Calculated properties

When Sn-site Ag in 4H-tin disulfide [P6_3mc] (1 in every 8 substituted) is calculated with MACE-MPA-0+D3(BJ) (machine-learned potential), the substitutional energy is 3.11 eV.
When O-site S (site 1 of 2) in TaCa2Na3O6 [Fddd] (1 in every 12 substituted) is calculated with DFT (PBEsol), the substitutional energy is 3.25 eV.
When Hf substituting for Sc in MgSc2Co [P4/mmm] (1 in 16) is calculated with PET-OMat-S (machine-learned potential), the substitutional energy is 0.36 eV.
We ran PET-OMat-S (machine-learned potential) on As-site P in Sr2As [I4/mmm] (1 in every 10 substituted) and found that its substitutional energy is 0.23 eV.
We ran DFT (PBEsol) on Co-site Zn (site 2 of 3) in CuCo5Ti6 [Immm] (1 in every 10 substituted) (remark: doubtful: it relaxed to a cell whose proportions differ from the given one's by over 8%) and found that its substitutional energy is 0.71 eV.
When Cu-site Fe (next to 3 Ag and 9 Cu) in Cu2Ag3 [R-3m] (1 in every 16 substituted) is calculated with DFT (PBEsol), the substitutional energy is 0.92 eV.
We ran DFT (PBEsol) on Ga-site Al (4-fold site) in Ga4CoRuSc3 [P3] (1 in every 12 substituted) and found that its substitutional energy is 0.08 eV.
We ran PET-OMat-S (machine-learned potential) on Ge-site Si in Ta2Ge [Pnma] (1 in every 8 substituted) and found that its substitutional energy is -0.60 eV.
When F-site Cl in InLaF6 [Fm-3m] (1 in every 24 substituted) is calculated with WC (remark: doubtful: it includes the strain energy of another functional's geometry), the substitutional energy is 1.99 eV.
When Al substituting for Mg in Mg3La4 [Cmmm] (1 in 12) is calculated with r2SCAN+SOC (remark: doubtful: it includes the strain energy of another functional's geometry), the substitutional energy is -0.64 eV.
When Se-site As (site 1 of 4) in ordered Hg0.2Zn0.8S0.2Se0.8 [R3m] (1 in every 12 substituted) is calculated with DFT (PBEsol), the substitutional energy is 1.80 eV.
When C substituting for N (next to 1 Nb, 1 Ta and 4 Ti) in Ti2TaNbN4 [I4/mmm] (1 in 20) is calculated with PET-MAD-S 1.6 (machine-learned potential), the substitutional energy is 0.80 eV.
We ran hybrid DFT (HSE06) on Hf-site Y (6-fold site) in Ni4Hf3Si4 [Immm] (1 in every 9 substituted) and found that its substitutional energy is 0.02 eV.
We ran PET-OMat-S (machine-learned potential) on Fe-site Pt in FeSc3C3 [Cmcm] (1 in every 4 substituted) and found that its substitutional energy is 0.37 eV.
When Si substituting for Se in Cu2ZnSnSe4 [I-42m] (1 in 16) is calculated with DFT (r2SCAN), the substitutional energy is 2.43 eV.
We ran r2SCAN+rVV10 on Ge substituting for As in HfTiAsP [P-3m1] (1 in 8) and found that its substitutional energy is 1.16 eV.
We ran MACE-MPA-0 (machine-learned potential) on Se substituting for Sb in U2SbN2 [P-3m1] (1 in 6) and found that its substitutional energy is -1.61 eV.
When Se-site P in ordered Sn0.5Ge0.5Se0.5Te0.5 [Cm] (1 in every 9 substituted) is calculated with optPBE-vdW (remark: doubtful: it includes the strain energy of another functional's geometry), the substitutional energy is 1.09 eV.
When S-site Se (site 2 of 3) in K3HWOS4 [Pmn2_1] (1 in every 16 substituted) is calculated with DFT (PBEsol), the substitutional energy is 0.40 eV.
We ran DFT (PBEsol) on Si-site Al (next to 4 Ni and 6 V) in NiVSi [P3m1] (1 in every 12 substituted) and found that its substitutional energy is 0.70 eV.
We ran MACE-MPA-0 (machine-learned potential) on Hf-site Bi (next to 3 N) in Zr3Hf3CN3 [Cm] (1 in every 9 substituted) and found that its substitutional energy is 2.48 eV.
We ran WC on I substituting for Te in Sn3Te [P4/mmm] (1 in 8) (remark: doubtful: it includes the strain energy of another functional's geometry) and found that its substitutional energy is 0.10 eV.
When Ti-site Y in L12 Ir3Ti (1 in every 8 substituted) is calculated with SevenNet-l3i5 (machine-learned potential), the substitutional energy is 1.30 eV.
We ran DFT (LDA) on Se-site Br in ordered ZnS0.75Se0.25 [P6_3mc] (1 in every 6 substituted) (remark: doubtful: it includes the strain energy of another functional's geometry) and found that its substitutional energy is 1.38 eV.